Calculations on Bi2LaLi(001) (P4/nmm) (La-terminated, with Bi beneath) with r²SCAN+rVV10 yield a work function of 2.45 eV.